Calculations on the reaction N-H* + Ru(tmm)(CO)3 → N-Ru(CO)3(tmm·H)* (Ru(tmm)(CO)3 = tricarbonyl(trimethylenemethane)ruthenium) at a full inhibitor layer of hexafluoroacetylacetone (enol) (bound by Hhfac + NH2* → C5HO2F6* + NH3; 1.7 per nm²), less one molecule per cell, on amorphous Si3N4 with 4.3 NH2 and 4.3 NH per nm² (1.16 nm² cell) with ωB97M-V//r2SCAN+rVV10 (remark: not checked against measurements; its edge-sharing tetrahedra may be unusually reactive; one patch of a glass that a learned potential made; the slab has a lower form) yield an apparent barrier (transition state vs. separated reactants) of 0.59 eV, an energy barrier with respect to the adsorbed state of 1.42 eV, a ΔE_TS, inhibited minus uninhibited surface, each at its best site of 0.04 eV and a reaction energy before product desorption, relative to the separated reactants of -0.45 eV.

With rev-vdW-DF2//r2SCAN+rVV10, we obtain for the reaction [C5H9O2]* + Ru(tmm)(CO)3 → [C5H9O2]Ru(tmm)(CO)2* + CO (Ru(tmm)(CO)3 = tricarbonyl(trimethylenemethane)ruthenium) at a full inhibitor layer of pivalic acid (bound by tBuCOOH → C5H9O2* + ½ H2; 3.8 per nm²) on clean ruthenium (0001) surface (surface cell area 1.57 nm²) (remark: not checked against measurements; from a constrained structure, not a true saddle) an apparent barrier (transition state vs. separated reactants) of 3.11 eV and an energy barrier with respect to the adsorbed state of 3.61 eV.

With rev-vdW-DF2 on r2SCAN+rVV10 geometries, we obtain for the reaction Si-CH3 + NH3 → Si-NH2 + CH4 of one molecule with one Si-CH3 bond in amorphous hydrogenated silicon carbonitride (a-SiCN:H) containing 39 at.% hydrogen (Si36N22C28H54 model) (for one 1.86 Å Si–C bond selected for low transition-state energy, attacked Si coordinated by 2 N and 2 C, leaving C by 3 H and 1 Si, at 110°, 111° and 112° to the breaking bond) (remark: barely checked against measurements; the glass is a bond-switching model; probably about 0.2 eV too low, to judge by coupled cluster on molecules) a barrier height ΔE‡ relative to the infinitely separated molecule and glass of 1.65 eV and a barrier height from the molecule's lowest-energy configuration adjacent to the bond of 1.99 eV.

Calculations on the reaction [C5H4N]* + Mo(NtBu)2(NMe2)2 → NMe2* + [C5H4N]Mo(NtBu)2(NMe2)* (Mo(NtBu)2(NMe2)2 = bis(tert-butylimido)bis(dimethylamido)molybdenum) at a full inhibitor layer of pyridine (bound by pyridine → C5H4N* + ½ H2; 4.7 per nm²) on clean tungsten (110) surface (surface cell area 1.48 nm²) with r2SCAN+rVV10 (remark: not checked against measurements; from a constrained structure, not a true saddle) yield an apparent barrier (transition state vs. separated reactants) of 4.43 eV and an energy barrier with respect to the adsorbed state of 5.17 eV.

Calculations on the reaction [C2H3O2]* + MoCl5 → Cl* + [C2H3O2]MoCl4 at a full inhibitor layer of acetic acid (bound by AcOH + OH* → C2H3O2* + H2O; 0.7 per nm²) on methylated amorphous SiO2 (a model of SiOCH), with 2.8 Si-CH3 and 1.4 OH per nm² (1.45 nm² cell) with rev-vdW-DF2//r2SCAN+rVV10 (remark: not checked against measurements; from a constrained structure, not a true saddle; one patch of a glass that a learned potential made; the slab may have a lower form) yield an apparent barrier (transition state vs. separated reactants) of 0.71 eV and an energy barrier with respect to the adsorbed state of 1.16 eV.

Calculations on the reaction O-H* + Hf(NMe2)4 → O-Hf(NMe2)3* + HNMe2 (Hf(NMe2)4 = tetrakis(dimethylamido)hafnium) at a full inhibitor layer of pyrrole (bound by pyrrole + OH* → C4H4N* + H2O; 3.3 per nm²) on a-HfO2 (6.7 OH/nm²) (surface cell area 1.19 nm²) with HSE06-D3(BJ)//r2SCAN+rVV10 (remark: not checked against measurements; an unconfirmed saddle; one patch of a glass that a learned potential made) yield an apparent barrier (transition state vs. separated reactants) of -0.15 eV, an energy barrier with respect to the adsorbed state of 0.95 eV and a ΔE_TS, inhibited minus uninhibited surface, each at its best site of 1.90 eV.

Calculations on the reaction Ru(tmm)(CO)3 → Ru(tmm)(CO)2* + CO (Ru(tmm)(CO)3 = tricarbonyl(trimethylenemethane)ruthenium) at a full inhibitor layer of acetylacetone (enol) (bound by Hacac + OH* → C5H7O2* + H2O; 3.6 per nm²) on a-Al2O3 (7.2 OH/nm²) (surface cell area 1.11 nm²) with optB88-vdW//r2SCAN+rVV10 (remark: not checked against measurements; a higher saddle may lie on the way; a surface atom is drawn up, over an unknown barrier; an unconfirmed saddle; one patch of a glass that a learned potential made; the slab has a lower form) yield an apparent barrier (transition state vs. separated reactants) of 1.84 eV, an energy barrier with respect to the adsorbed state of 2.56 eV and a ΔE_TS, inhibited minus uninhibited surface, each at its best site of 1.27 eV.

With rev-vdW-DF2//r2SCAN+rVV10, we obtain for the reaction Ru(EtCp)2 → C14H17Ru* + H* (by C-H scission; Ru(EtCp)2 = bis(ethylcyclopentadienyl)ruthenium) at a full inhibitor layer of methanethiol (bound by MeSH → CH3S* + ½ H2; 6.1 per nm²) on bare Cu(111) (1.48 nm² cell) (remark: not checked against measurements; an unconfirmed saddle) an apparent barrier (transition state vs. separated reactants) of 1.53 eV, an energy barrier with respect to the adsorbed state of 2.24 eV and a ΔE_TS, inhibited minus uninhibited surface, each at its best site of 1.19 eV.

Calculations on the reaction AlEt3 → C6H14Al* + H* (by C-H scission; AlEt3 = triethylaluminium) at a full inhibitor layer of aniline (bound by aniline → C6H6N* + ½ H2; 2.6 per nm²) on bare Mo(110) (1.54 nm² cell) with r2SCAN+rVV10 (remark: not checked against measurements) yield an apparent barrier (transition state vs. separated reactants) of 1.08 eV, an energy barrier with respect to the adsorbed state of 2.21 eV and a ΔE_TS, inhibited minus uninhibited surface, each at its best site of 3.26 eV.